Compound  Symmetry  Case  Method  Result
monoclinic CdClI  P21/m  freestanding sheet, 1 layer  HSE06+D3  mean distance to the nearest neighbour 2.743 Å; height between the outermost atoms 3.600 Å; lattice constant a 4.119 Å; lattice constant b 6.941 Å
trigonal Co2NiGa3(10-10) surface  P-3m1  7.0 Å film  GGA-PBEsol  mean distance to the nearest neighbour 2.364 Å; distance between the film's outermost nuclei 5.858 Å; shortest distance between two atoms 2.307 Å
orthorhombic ScSi(001) surface  Pnma  5.3 Å film  r²SCAN  mean distance to the nearest neighbour 2.560 Å; distance between the film's outermost nuclei 3.986 Å; shortest distance between two atoms 2.412 Å
monoclinic Nb2WS5Se  Cm  freestanding sheet, 1 layer  r2SCAN+D3(BJ)  mean distance to the nearest neighbour 2.439 Å; height between the outermost atoms 3.266 Å; lattice constant a 5.738 Å; lattice constant b 9.917 Å
orthorhombic CaMgS2(001) surface  Cmcm  10.9 Å film  HSE  mean distance to the nearest neighbour 2.543 Å; distance between the film's outermost nuclei 8.420 Å; shortest distance between two atoms 2.430 Å
hexagonal SrPt3Si2(10-10) surface  P63/mmc  3.6 Å film  r²SCAN  mean distance to the nearest neighbour 2.472 Å; distance between the film's outermost nuclei 2.477 Å; shortest distance between two atoms 2.332 Å
Ba2HfOS3  Immm  (010) surface, 10.0 Å film  HSE  mean distance to the nearest neighbour 2.550 Å; distance between the film's outermost nuclei 8.320 Å; shortest distance between two atoms 2.068 Å
tetragonal Hf5Ru4Co(101) surface  P4/mmm  9.4 Å film  r²SCAN  mean distance to the nearest neighbour 2.611 Å; distance between the film's outermost nuclei 8.536 Å; shortest distance between two atoms 2.418 Å
monoclinic ordered NiGe0.5Si0.5(001) surface  P21/m  11.3 Å film  r²SCAN  mean distance to the nearest neighbour 2.289 Å; distance between the film's outermost nuclei 10.39 Å; shortest distance between two atoms 2.245 Å
Sc3Sb2Te  -  (010) film, about 12 Å thick ({110} on the underlying cubic axes), with Nb for the outermost Sb  GGA-PBEsol  mean distance to the nearest neighbour 2.894 Å; height between the outermost atoms 11.12 Å; distance from a replaced site to the nearest atom of the rest of the film 2.997 Å
tetragonal CsNaTe(100) surface  P4/nmm  13.1 Å film  HSE  mean distance to the nearest neighbour 3.298 Å; distance between the film's outermost nuclei 10.60 Å; shortest distance between two atoms 2.980 Å
TiAg  -  (101) film, about 14 Å thick, with Cu for the outermost Ag  GGA-PBEsol  mean distance to the nearest neighbour 2.722 Å; height between the outermost atoms 12.24 Å; distance from a replaced site to the nearest atom of the rest of the film 2.599 Å
cubic ZrAuZn2(110) surface  Fm-3m  9.0 Å film  r²SCAN  mean distance to the nearest neighbour 2.738 Å; distance between the film's outermost nuclei 7.949 Å; shortest distance between two atoms 2.641 Å
wurtzite BP(10-10) surface  -  16.5 Å film  r²SCAN  mean distance to the nearest neighbour 1.929 Å; distance between the film's outermost nuclei 14.75 Å; shortest distance between two atoms 1.823 Å
rhombohedral Pb3Sn2STe4(11-20) surface  R3m  8.9 Å film  r²SCAN  mean distance to the nearest neighbour 2.916 Å; distance between the film's outermost nuclei 7.154 Å; shortest distance between two atoms 2.634 Å
rhombohedral Mg2Pd4AuBi(11-20) surface  R-3m  6.8 Å film  r²SCAN  mean distance to the nearest neighbour 2.674 Å; distance between the film's outermost nuclei 5.295 Å; shortest distance between two atoms 2.591 Å
BaGeOsO6  P312  (11-20) surface, 5.2 Å film  HSE  mean distance to the nearest neighbour 1.875 Å; distance between the film's outermost nuclei 6.311 Å; shortest distance between two atoms 1.652 Å
monoclinic Ba2AgIn2(010) surface  C2/m  10.4 Å film  GGA-PBEsol  mean distance to the nearest neighbour 2.979 Å; distance between the film's outermost nuclei 8.306 Å; shortest distance between two atoms 2.744 Å
LaYBiTe  R3m  (11-20) surface, 6.7 Å film  r²SCAN  mean distance to the nearest neighbour 3.089 Å; distance between the film's outermost nuclei 4.943 Å; shortest distance between two atoms 2.961 Å
orthorhombic Cd2OSe(110) surface  Cmc21  10.8 Å film  r²SCAN  mean distance to the nearest neighbour 2.239 Å; distance between the film's outermost nuclei 10.04 Å; shortest distance between two atoms 2.032 Å
orthorhombic Au6Ag5In(001) surface  Immm  12.2 Å film  r²SCAN  mean distance to the nearest neighbour 2.872 Å; distance between the film's outermost nuclei 10.48 Å; shortest distance between two atoms 2.832 Å
monoclinic Ta5WC6(100) surface  C2/m  14.1 Å film  r²SCAN  mean distance to the nearest neighbour 2.162 Å; distance between the film's outermost nuclei 12.72 Å; shortest distance between two atoms 2.085 Å
TiVRhGa  F-43m  (110) surface, 10.8 Å film  r²SCAN  mean distance to the nearest neighbour 2.579 Å; distance between the film's outermost nuclei 8.883 Å; shortest distance between two atoms 2.476 Å
monoclinic GaAl2Se3  C2/m  -  HSE06+D3  mean distance to the nearest neighbour 2.431 Å; mean distance from Ga to its 4 nearest neighbours 2.476 Å
orthorhombic CaTi2N3(010) surface  Immm  4.1 Å film  r²SCAN  mean distance to the nearest neighbour 2.023 Å; distance between the film's outermost nuclei 2.223 Å; shortest distance between two atoms 1.902 Å
monoclinic Ca2HfPbO6(010) surface  P21/c  11.6 Å film  HSE  mean distance to the nearest neighbour 2.095 Å; distance between the film's outermost nuclei 10.77 Å; shortest distance between two atoms 1.933 Å
monoclinic ordered Sc0.5Ga0.5N(010) surface  Cm  6.7 Å film  HSE  mean distance to the nearest neighbour 1.919 Å; distance between the film's outermost nuclei 5.235 Å; shortest distance between two atoms 1.817 Å
SrGe  -  (001)-cut slab, about 10 Å thick, with Ca for the outermost Sr  GGA-PBEsol  mean distance to the nearest neighbour 2.880 Å; height between the outermost atoms 8.410 Å; distance from a replaced site to the nearest atom of the rest of the film 3.183 Å
IrPt  -  (001)-cut slab, about 8 Å thick, with Ni for the outermost Ir  GGA-PBEsol  mean distance to the nearest neighbour 2.588 Å; height between the outermost atoms 5.590 Å; distance from a replaced site to the nearest atom of the rest of the film 2.558 Å
RhCo  -  (110)-cut slab, about 9 Å thick ({100} on the underlying cubic axes), with Ni for the outermost Co  GGA-PBEsol  mean distance to the nearest neighbour 2.505 Å; height between the outermost atoms 7.367 Å; distance from a replaced site to the nearest atom of the rest of the film 2.473 Å
CeAl2Ge2  P-3m1  (10-11) surface, 9.7 Å film  GGA-PBEsol  mean distance to the nearest neighbour 2.585 Å; distance between the film's outermost nuclei 7.148 Å; shortest distance between two atoms 2.444 Å
tetragonal Ni5SiSe2  I4/mmm  freestanding sheet, 1 layer  r2SCAN+D3(BJ)  mean distance to the nearest neighbour 2.347 Å; height between the outermost atoms 6.357 Å; lattice constant a 3.526 Å